r2SCAN+rVV10 predicts that the (20-1) surface of CsK4Bi4 (C2/m) has an electron work function of 2.37 eV.